Simulation summary

orthorhombic BiGaO₃ (space group Pmc2₁), neutral O vacancy (VO) (site 1 of 3), 30-atom supercell, referenced to the pure elements by DFT-PBEsol => E_form 4.28 eV
(112̄0)-oriented trigonal Hf₂Ta₂CN₃ surface (space group P3̄m1), 6.1 Å thin film by DFT-PBEsol => electronic DOS in a window of about ±0.2 eV centered on the Fermi energy 0.498 states/eV per atom
(110)-oriented orthorhombic In₂AlAs₃ surface (space group Cmc2₁), 4.1 Å thin film by optB88-vdW => ionization potential 5.65 eV
orthorhombic La₅YIn₆ (space group Immm) by PET-OMat-S (machine-learned potential) => formation energy per atom -0.52 eV atom⁻¹
tetragonal Ga₅Al₂PAs₆ (space group I4̄m2), neutral P antisite on the As site (PAs) (site 2 of 3), 28-atom supercell by PBE0 => calculated largest eigenvalue gap in the neighborhood of the Fermi level 2.383 eV, calculated ε(lowest unoccupied) − ε(highest occupied) 2.383 eV
trigonal ordered GeS₀.₅Se₀.₅ (space group P3m1), Sb substituting for Se (SbSe), 1/9 substitution by vdW-DF-C09 => electronic DOS in a window of about ±0.4 eV centered on the Fermi energy 0.118 states/eV per atom
tetragonal CrIrPt₂ (space group P4/mmm), neutral Ir antisite on the Cr site (IrCr), 32-atom supercell by DFT-PBEsol => electronic DOS in a window of about ±0.4 eV centered on the Fermi energy 1.111 states/eV per atom, near-EF spin polarization 34.78 %, net magnetic moment of the simulation cell (spin only) 14.44 Bohr magnetons, maximum atom-resolved spin moment 2.406 Bohr magnetons
monoclinic ordered Sn₀.₁₈₇₅Si₀.₃₁₂₅Ge₀.₅ (space group Pm), Ga substituting for Si (GaSi) (site 3 of 5), 1/10 substitution by DFT-r2SCAN => cell length a 7.058 angstrom, lattice constant b 4.061 angstrom, unit-cell parameter c 13.60 angstrom, ⟨d⟩ from the doped site to its 4 NNs 2.457 angstrom, relative change in mean atomic volume 0.230 %
orthorhombic Ti₃GaC (space group Cmmm), neutral C vacancy (VC), 30-atom supercell, referenced to the pure elements by SevenNet-0 (machine-learned potential) => E_form 2.03 eV
SrAgZn2In (space group C2), Au substituting for Ag, 1 in 5 by vdW-DF3-opt2 => substitutional energy -0.77 eV
BeTlSbCl6 (space group P3), sheet, 2 layers by EV93 (remark: doubtful) => CBM depth below vacuum 1.49 eV
trigonal V₂Mo₇ (space group P3̄m1), neutral Mo antisite on the vanadium site (Mo_{V}), Mo-rich limit, 36-atom supercell by r2SCAN+rVV10+SOC (remark: doubtful: it includes the strain energy of another functional's geometry) => E_form -0.11 eV
Sr3Nb4O12 (space group Im-3), neutral Sr vacancy, 38-atom cell, from the pure elements by DFT-HSE06 (remark: doubtful: it includes the strain energy of another functional's geometry) => E_form 3.20 eV
monoclinic Au₄Ag₇Sb (space group C2/m) by DFT-r2SCAN => mean atomic volume 18.0 Å3/atom
orthorhombic Mn₃ZnF₈ (space group C222) by DFT-HSE06 (remark: not the ground state) => cell length a 5.635 angstrom, lattice constant b 10.08 angstrom, unit-cell parameter c 6.259 angstrom
(110)-oriented tetragonal MoCu surface (space group P4/mmm), 7.2 Å thin film by optB86b-vdW (remark: doubtful: it includes the strain energy of another functional's geometry) => surface energy 2.43 J/m²
hexagonal CaPd₁₂ (space group P6/mmm), Cd substituting for Pd (CdPd) (15-fold site), 2.78% Cd doping by N12 => electronic DOS in a window of about ±0.4 eV centered on the Fermi energy 1.390 states/eV per atom
rhombohedral NaAgF₆ (space group R3̄), neutral Na vacancy (VNa), 32-atom supercell by DFT-r2SCAN => net magnetic moment of the simulation cell (spin only) 0.999 Bohr magnetons, maximum atom-resolved spin moment 0.101 Bohr magnetons
Cu2CdSiS4 (space group Pmn21), W substituting for Cd, 1 in 4 by DFT-r2SCAN => net magnetic moment of the simulation cell (spin only) 2 Bohr magnetons, maximum atom-resolved spin moment 0.982 Bohr magnetons
monoclinic CuWO₃F₂ (space group P2₁/m), Fe substituting for Cu (FeCu), 1/4 substitution by DSH (remark: doubtful) => calculated largest eigenvalue gap in the neighborhood of the Fermi level 2.926 eV
rhombohedral Cd₃Hg₂Zn₂S₇ (space group R3m) by PET-OMat-S (machine-learned potential) => bulk modulus B0 54 GPa
hexagonal HfWN₂ (space group P6̄) by DFT-r2SCAN => formation energy per atom -1.20 eV atom⁻¹
cubic TiCo (space group Pm3̄m) by rVV10 => electronic DOS in a window of about ±0.4 eV centered on the Fermi energy 1.090 states/eV per atom, near-EF spin polarization 19.00 %, maximum atom-resolved spin moment 0.849 Bohr magnetons
(100)-oriented tetragonal Ba₂MgS₂I₂ surface (space group I4/mmm), 9.9 Å thin film by DFT-HSE06 => CBM depth below vacuum 2.09 eV
tetragonal ordered In₂.₅Ga₀.₅S₄ (space group I4̄), neutral interstitial H (Hᵢ), 28-atom supercell, referenced to the pure elements by DFT-PBEsol => E_form 0.42 eV
Hf3Zr3Co4Si6 (space group Amm2), Fe substituting for Co (site 2 of 2), 1 in 12 by DFT-HSE06 (remark: doubtful: it includes the strain energy of another functional's geometry) => substitutional energy 1.06 eV
(100)-oriented orthorhombic Ru₃Ir surface (space group Pmmn), 8.5 Å thin film by DFT-PBEsol => surface energy 3.02 J/m²
Pt3Si (space group I4/mcm) by AM05 => electronic DOS in a window of about ±0.4 eV centered on the Fermi energy 0.395 states/eV per atom
monoclinic ordered Zr₀.₂Ti₀.₈ (space group C2/m), W substituting for Ti (WTi), 1/24 substitution by PET-OMat-S (machine-learned potential) => substitutional energy 0.51 eV
MgIr₂Sn₂, (101̄0) slab, slab thickness of about 12 Å, indexed in the ordered cell, Ir atoms nearest the surface replaced with Co by DFT-r2SCAN => electronic DOS in a window of about ±0.2 eV centered on the Fermi energy 0.471 states/eV per atom, near-EF spin polarization -10.67 %, maximum atom-resolved spin moment 1.686 Bohr magnetons
ScZr3O (space group Pm-3m), Bi substituting for Sc, 1 in 8 by DFT (LDA) => electronic DOS in a window of about ±0.4 eV centered on the Fermi energy 1.014 states/eV per atom
orthorhombic Pd₈InGa₂ (space group Immm) by PET-OMAD-S (machine-learned potential) (remark: without LO-TO splitting) => maximum zone-center phonon frequency (no LO-TO splitting) 226 cm^-1